Computed values

| Compound | Symmetry | Case | Functional | Remark | Result |
|---|---|---|---|---|---|
| hexagonal La2O3 | P-3m1 | Re_La center | r²SCAN with HSE06 band edges | spin-orbit coupling matters here, and is left out; less sure for a partly filled d or f shell; r2SCAN misplaces the host's 4f levels; an unsure finite-size correction; the host's gap may be too narrow | charge-state transition level (2−/4−) referenced to the VBM 4.71 eV; charge-state transition level (2−/4−) under the CBM 0.58 eV |
| one titanium atom incorporated on the silicon sublattice in the outermost plane of the silicon-terminated (011) face of IrSi | - | unit cell with b < a < c | BEEF-vdW on rescaled rev-vdW-DF2 geometries | the same calculation in rev-vdW-DF2 missed its lab check on pure metals; reference state: a whole plane shifted sideways, so it may depend on the slab's size | solute segregation energy (zero at the corresponding site 4.5 Å deep, negative where this site is more stable) -0.15 eV |
| the reaction NbF2* → NbF* + F* on Si-terminated NbSi2(10-12) | - | - | optB88-vdW//rev-vdW-DF2 | the same calculation in rev-vdW-DF2 missed its lab check; the surface itself rearranges; the saddle has no imaginary mode on a rigid slab | transition-state energy relative to the adsorbed reactant 0.52 eV |
| an S vacancy near the interface of amorphous SiO2 on monolayer MoS2 | - | 1.5 Å into the monolayer MoS2 from interface 1 | HSE06+D3(BJ) | one site in one model; one charge is only metastable; this method missed its lab check | (+1/0) charge transition level above the VBM of monolayer MoS2 -0.06 eV |
| C | Fd-3m | Mo_i center | DD-RSH-CAM | a lower state may be missing; not converged with the cell's size; this method missed its lab check on levels | 0–0 transition energy for electron capture starting from charge state +1 4.57 eV; reorganization energy for electron capture by the q = +1 defect 0.43 eV; average vibrational quantum for electron capture by a centre of charge +1 107 meV; S (Huang–Rhys, lower bound) for e⁻ capture at q = +1 4.0; classical barrier height E_b for radiationless electron capture at defect charge +1 10.04 eV; emission maximum assuming radiative electron capture by a center of charge +1 4.14 eV |
| anatase TiO2 with 2 Y for Ti and 1 O vacancy in 8 formula units | - | lowest arrangement found, stress-free, space group P1 | PBEsol | not checked against measurements; the anatase cell is probably only metastable; the anatase cell is partly reconstructed | wavenumber of the lowest-lying optic mode at the Brillouin-zone centre (23-atom cell, no LO–TO splitting) 64 1/cm; maximum optical phonon frequency at Γ (23-atom cell, LO–TO splitting neglected) 911 1/cm |
| aqueous-phase Si-N cleavage by HF + H3PO4 in SiF3-N(SiH3)2 (SiN cluster model) | - | microsolvated by 3 additional H2O, c(preassociated etchant) = 1 mol/L, associative path | ωB97M-V/SMD//B3LYP-D4 | this method missed its lab check; ωB97M-V's Si-N barriers are far below those from measured etch rates | gas-phase electronic energy term in the Gibbs free energy barrier ΔG‡ at 25 °C -7.2 kJ/mol; solvation contribution to the Gibbs free energy of activation (implicit solvent, 25 °C) 62.3 kJ/mol; ΔZPVE term in ΔG‡ (25 °C) -3.5 kJ/mol; thermal enthalpy term in the activation free energy at 25 °C 1.6 kJ/mol; entropic barrier −TΔS‡ at 25 °C -5.4 kJ/mol |
| Si(111) whose top-layer Si atoms each carry one F | - | etch step (*Si)SiF3 + F(g) → *Si• + SiF4(g) (F• breaking the last Si-Si back bond; once the site has reacted with 2 F2), 1.15 nm² surface cell | HSE06-D3(BJ)//r²SCAN+rVV10 | not checked against measurements; an adsorbed atom starts beneath the surface | reaction energy at infinite separation of both reactants and products -4.70 eV |
| a-InGaZnO (In:Ga:Zn = 1:1:2) | - | O atom (bonded to 1 In, 1 Ga and 2 Zn; 2.39 Å from the defect) at an O vacancy holding one H (charge -1; as H on metal; the missing O was bonded to 1 In, 1 Ga and 2 Zn; nearest metals In at 1.7 Å, In at 2.1 Å, Zn at 2.2 Å, Ga at 2.7 Å and Zn at 3.2 Å) | LAK on r²SCAN geometries | such values missed their lab check; a learned potential made the glass; metals trap two of the electrons, and in HSE06 such forms are almost never as stable as charge +1; includes a lasting rearrangement of the glass | C_Q(¹⁷O) 3.05 MHz |
| ScF3 | R-3c | - | optB88-vdW//rev-vdW-DF2 | has imaginary modes; on a k-mesh that can miss the band edges | computed energy gap 6.42 eV |
| CH3CH2CH2CH3 on Ru(10-11) | - | - | rev-vdW-DF2 | this method missed its lab check | E_ads (negative if bound) -0.59 eV; ΔE_form (ref. CH4(g) and H2(g)) 1.36 eV |
| gas-phase reaction SiBr2 → SiBr + Br | - | - | CCSD(T)//PBE0-D3(BJ) | - | enthalpy of bond dissociation at 298 K 354.9 kJ/mol |
| the gas-phase dissociation MoCl5(NMe3)⁺ (in loosely held pieces) → MoCl4(NMe3)⁺ + Cl | - | - | ωB97M-V//ωB97X-D3(BJ) | not checked against measurements | dissociation energy at 0 K 1.54 eV |
| pristine RuAl (110) facet | - | Ti atom (in I3Ti; bonded to 3 I, and to 2 Ru and 2 Al of the surface) of reacted TiI4 (split into I3Ti (on Al and Ru) and I (on Al and Ru)), surface coverage 1.00 nm⁻² | r²SCAN on r²SCAN+rVV10 geometries | other products may be lower | Bader atomic charge q(Ti) in the electronic ground state 1.32 e; final-state partial charge on Ti from Bader analysis, including the charge of the core hole 0.94 e; screening electrons gained by the adsorbate with the core hole (Bader count, which overstates charge transfer) 1.26 |
| bare TiN(100) | - | imidazole adsorbed, 1.16 nm² cell, gas at 10 Pa | transition-state theory on optB88-vdW//r²SCAN+rVV10 | not checked against measurements; its electronic state is in doubt | log10(equilibrium coverage) of the molecularly adsorbed species at 250 °C, as a fraction of sites and with reactions neglected -2.7 |
| amorphous Al2O3 | - | reaction Al-O + HCl → Al-Cl + H-O of one molecule with one Al-O bond, at one 1.76 Å bond picked for a low product, with the attacked Al bonded to 4 O, and the leaving O to 3 Al at angles of 97° and 128° to the bond | rev-vdW-DF2 on r²SCAN+rVV10 geometries | the same calculation in r2SCAN+rVV10 missed its lab check on reaction energies; a learned potential made the glass; other bonds change too; the search is unsure in glasses with a metal; the molecule splits at another bond first; the attacked bond doesn't fully break | Δ_rE relative to the infinitely separated molecule and glass, negative if exoergic -0.31 eV |